First-principles data

When Cs2CoCrS4 (space group #70) is calculated with r2SCAN+rVV10, the Cs 5p electron count per atom (filled states) is 6.0, the occupied Cs 5p band center relative to the valence band maximum is -8.81 eV, the Co 3d electron count per atom (filled states) is 7.5, the occupied Co 3d band center relative to the valence band maximum is -3.23 eV, the Cr 3d electron count per atom (filled states) is 5.0 and the occupied Cr 3d band center relative to the valence band maximum is -3.10 eV.

We ran DFT (r2SCAN) on ScNi5As (space group #123) and found that its Sc 3d electron count per atom (filled states) is 2.0, its occupied Sc 3d band center relative to the Fermi level is -2.68 eV, its Ni 3d electron count per atom (filled states) is 8.9, its occupied Ni 3d band center relative to the Fermi level is -2.13 eV, its As 4s electron count per atom (filled states) is 1.6 and its occupied As 4s band center relative to the Fermi level is -12.88 eV.

We ran DFT (r2SCAN) on Fe4Rh15Ir (space group #123) and found that its Fe 3d electron count per atom (filled states) is 6.4, its occupied Fe 3d band center relative to the Fermi level is -3.69 eV, its Rh 4d electron count per atom (filled states) is 8.2, its occupied Rh 4d band center relative to the Fermi level is -2.96 eV, its Ir 5d electron count per atom (filled states) is 7.8 and its occupied Ir 5d band center relative to the Fermi level is -3.73 eV.

When Gd5Bi3 (space group Pnma) is calculated with r2SCAN+rVV10, the Bi 6p electron count per atom (filled states) is 3.7 and the occupied Bi 6p band center relative to the Fermi level is -2.79 eV.

We ran DFT (r2SCAN) on Ru2VGa (space group P4/mmm) and found that its Ga 4p electron count per atom (filled states) is 2.2 and its occupied Ga 4p band center relative to the Fermi level is -4.35 eV.

When CrCu5Ga2 (space group #123) is calculated with DFT (r2SCAN), the Cr 3d electron count per atom (filled states) is 5.1, the occupied Cr 3d band center relative to the Fermi level is -1.99 eV, the Cu 3d electron count per atom (filled states) is 9.7, the occupied Cu 3d band center relative to the Fermi level is -3.38 eV, the Ga 4s electron count per atom (filled states) is 1.3 and the occupied Ga 4s band center relative to the Fermi level is -7.34 eV.

When KLiPuS3 (space group #63) is calculated with DFT (r2SCAN), the K 3p electron count per atom (filled states) is 6.0, the occupied K 3p band center relative to the valence band maximum is -13.25 eV, the Pu 6d electron count per atom (filled states) is 2.4, the Pu 5f electron count per atom (filled states) is 5.0, the occupied Pu 5f band center relative to the valence band maximum is -1.38 eV and the S 3p electron count per atom (filled states) is 4.7.

We ran DFT (r2SCAN) on Y2InGe (space group #11) and found that its Ge 4s electron count per atom (filled states) is 1.3, its occupied Ge 4s band center relative to the Fermi level is -8.52 eV, its Ge 4p electron count per atom (filled states) is 3.1 and its occupied Ge 4p band center relative to the Fermi level is -2.38 eV.

When ZrTaGa (space group #129) is calculated with DFT (r2SCAN), the Ga 4p electron count per atom (filled states) is 2.5 and the occupied Ga 4p band center relative to the Fermi level is -2.14 eV.

When Ac3MoO6Cl3 (space group #176) is calculated with DFT (r2SCAN), the O 2p electron count per atom (filled states) is 4.7, the occupied O 2p band center relative to the valence band maximum is -1.88 eV, the Cl 3p electron count per atom (filled states) is 5.3 and the occupied Cl 3p band center relative to the valence band maximum is -1.67 eV.

We ran r2SCAN+rVV10 on BaAg2CrSe4 (space group #23) and found that its Se 4p electron count per atom (filled states) is 4.8 and its occupied Se 4p band center relative to the Fermi level is -3.24 eV.

We ran DFT (r2SCAN) on TiNbN2 (space group #123) and found that its Ti 3d electron count per atom (filled states) is 2.5, its occupied Ti 3d band center relative to the Fermi level is -3.75 eV, its Nb 4d electron count per atom (filled states) is 3.4, its occupied Nb 4d band center relative to the Fermi level is -4.71 eV, its N 2p electron count per atom (filled states) is 4.2 and its occupied N 2p band center relative to the Fermi level is -6.00 eV.

When Zr3PdPt2Al3 (space group P-62m) is calculated with DFT (r2SCAN), the Al 3p electron count per atom (filled states) is 2.4 and the occupied Al 3p band center relative to the Fermi level is -3.15 eV.

When C3H6N2O4 (space group #14) is calculated with r2SCAN+rVV10, the C 2p electron count per atom (filled states) is 2.6, the occupied C 2p band center relative to the valence band maximum is -3.90 eV, the H 1s electron count per atom (filled states) is 0.7, the occupied H 1s band center relative to the valence band maximum is -4.52 eV, the O 2p electron count per atom (filled states) is 4.4 and the occupied O 2p band center relative to the valence band maximum is -2.77 eV.

When Sc2CuZn (space group #123) is calculated with DFT (r2SCAN), the Sc 3d electron count per atom (filled states) is 2.0, the occupied Sc 3d band center relative to the Fermi level is -1.73 eV, the Cu 3d electron count per atom (filled states) is 9.7, the occupied Cu 3d band center relative to the Fermi level is -3.25 eV, the Zn 3d electron count per atom (filled states) is 9.9 and the occupied Zn 3d band center relative to the Fermi level is -7.32 eV.

When NiIrSi (space group #62) is calculated with DFT (r2SCAN), the Ni 3d electron count per atom (filled states) is 8.9, the occupied Ni 3d band center relative to the Fermi level is -2.03 eV, the Ir 5d electron count per atom (filled states) is 8.1, the occupied Ir 5d band center relative to the Fermi level is -3.74 eV, the Si 3p electron count per atom (filled states) is 2.9 and the occupied Si 3p band center relative to the Fermi level is -5.35 eV.

We ran r2SCAN+rVV10 on CuSbTe3 (space group #11) and found that its Cu 3d electron count per atom (filled states) is 9.7, its occupied Cu 3d band center relative to the Fermi level is -3.16 eV, its Sb 5s electron count per atom (filled states) is 1.9, its occupied Sb 5s band center relative to the Fermi level is -9.18 eV, its Sb 5p electron count per atom (filled states) is 2.8 and its Te 5s electron count per atom (filled states) is 1.9.

We ran DFT (r2SCAN) on RbK2CoH6 (space group #225) and found that its H 1s electron count per atom (filled states) is 1.4 and its occupied H 1s band center relative to the valence band maximum is -2.53 eV.

When Sr2FeAuO6 (space group #12) is calculated with r2SCAN+U, the Fe 3d electron count per atom (filled states) is 5.6, the occupied Fe 3d band center relative to the valence band maximum is -5.62 eV, the Au 5d electron count per atom (filled states) is 8.2, the occupied Au 5d band center relative to the valence band maximum is -5.42 eV, the O 2p electron count per atom (filled states) is 5.1 and the occupied O 2p band center relative to the valence band maximum is -2.19 eV.

We ran r2SCAN+U on gillespite-type CaCrSi4O10 and found that its Cr 3d electron count per atom (filled states) is 4.4, its occupied Cr 3d band center relative to the valence band maximum is -0.76 eV, its Si 3p electron count per atom (filled states) is 0.9, its occupied Si 3p band center relative to the valence band maximum is -6.78 eV, its O 2p electron count per atom (filled states) is 5.2 and its occupied O 2p band center relative to the valence band maximum is -4.78 eV.

When YRuRhP2 (space group I-4m2) is calculated with DFT (r2SCAN), the P 3p electron count per atom (filled states) is 3.4 and the occupied P 3p band center relative to the Fermi level is -5.67 eV.

We ran DFT (r2SCAN) on BaAg3In4 (space group P4/mmm) and found that its In 5p electron count per atom (filled states) is 2.2 and its occupied In 5p band center relative to the Fermi level is -2.85 eV.

When Mg3NiIn3Ge2 (space group #189) is calculated with DFT (r2SCAN), the Ni 3d electron count per atom (filled states) is 9.0, the occupied Ni 3d band center relative to the Fermi level is -2.04 eV, the In 5s electron count per atom (filled states) is 1.2, the occupied In 5s band center relative to the Fermi level is -6.16 eV, the In 5p electron count per atom (filled states) is 2.5 and the occupied In 5p band center relative to the Fermi level is -3.93 eV.

We ran DFT (r2SCAN) on Zr4PtZn3 (space group #25) and found that its Zr 4d electron count per atom (filled states) is 3.3, its occupied Zr 4d band center relative to the Fermi level is -1.73 eV, its Pt 5d electron count per atom (filled states) is 8.9, its occupied Pt 5d band center relative to the Fermi level is -4.19 eV, its Zn 3d electron count per atom (filled states) is 9.9 and its occupied Zn 3d band center relative to the Fermi level is -7.25 eV.